r2SCAN+U predicts that Cr4BaSb2O12 (I4/m) has a mean atomic volume of 12.2 Å^3/atom.